{"formula": "NaInSnF₆", "sg": "P4₂nm, #102", "xc": "DFT (r2SCAN)", "energy of formation [eV per atom]": -2.69}
{"formula": "KHgBrF2", "sg": "P21/m", "xc": "r2SCAN+rVV10", "energy of formation [eV per atom]": -1.84}